crystal & space group & case & functional & remark & result \\
\hline
InAlO$_{3}$ & Cc & -1.5% uniaxial strain along [010] & PET-MAD-S 1.6+D3(BJ) (machine-learned potential) & - & volume 14.7 A^3/atom \\
In$_{3}$GaSe$_{3}$S & P3m1 & +2.4% uniaxial strain along [11-20], other dimensions held & PBE+D3(BJ) & doubtful: the gap is so narrow that the bands may be inverted & electron effective mass m* 0.06 m_0 \\
Zr$_{2}$Ti$_{2}$Pt$_{3}$Si$_{5}$ & C2 & on the lattice of Zr2Ti2Ge3Si5 & r2SCAN & - & DOS near E$_{F}$ (about ±0.4 eV) 0.629 states/eV per atom \\
NbMoN$_{2}$ & P$\bar{3}$m1 & - & PBEsol & - & ΔH$_{f}$ -0.84 eV atom⁻¹ \\